At the r2SCAN meta-GGA level, a (101̄0)-cut slab of HfNbCSn (approximately 8 Å thick, with Al on the outermost Sn sites) shows a WF of 3.90 eV.
At the r2SCAN+SOC level, CdCu₂SiS₂Se₂(110) surface (space group Fmm2, #42) (5.5 Å thick layer) (remark: doubtful: it includes the strain energy of another functional's geometry) shows a surface energy σ of 0.46 J m⁻².
At the r2SCAN+rVV10 level, Ti₂ZrGeO₈(100) surface (space group Cmm2, #35) (9.7 Å thick layer) shows an IP of 7.75 eV.
According to optB88-vdW, a Ru-on-Ni substitution (RuNi) (site 4 of 5) in ZnNi₁₄Nb (space group P4/mmm, #123) (1 out of 28) has a near-Fermi-level density of states (DOS, window half-width ≈ 0.4 eV) of 1.419 states/eV per atom, a spin polarization ratio near the Fermi energy of -33.53 %, a total spin moment per cell of 9.93 μ_B and a highest spin magnetic moment among all atomic sites of 0.630 μ_B.
According to r2SCAN+rVV10, the (110) surface of Li2CdGe (space group Fm-3m) (9.0 Å film) (remark: doubtful: it includes the strain energy of another functional's geometry) has a surface energy σ of 0.61 J m⁻².
At the MS0 level, neutral Nb on the Zr site (NbZr) (site 2 of 2) in NbTi₃Zr₂N₆ (space group P3m1, #156) (48-atom supercell, referenced to the pure elements) (remark: doubtful: it includes the strain energy of another functional's geometry) shows a formation energy E_f of 1.27 eV.
According to GGA-PBEsol, In8P7N (space group P3m1) has a formation energy from the elements of -0.14 eV atom⁻¹.
At the r2SCAN+SOC level, W substituting for Hf in HfZrNbN3 (space group P-6m2) (1 in 8) shows a near-Fermi-level density of states (DOS, window half-width ≈ 0.4 eV) of 0.269 states/eV per atom.